We ran GGA-PBEsol on the Zr-W-Au compound Zr2WAu [Fm-3m] and found that its elastic constant C44 is 73.15 GPa, its Poisson's ratio (Hill average) is 0.349, its longitudinal speed of sound in a polycrystal is 4.404 km/s, its transverse speed of sound in a polycrystal is 2.119 km/s and its elastic Debye temperature is 267.7 K.
When Na2ClBr [P4/mmm] is calculated with r2SCANh, the volume is 23.9 Å³/atom.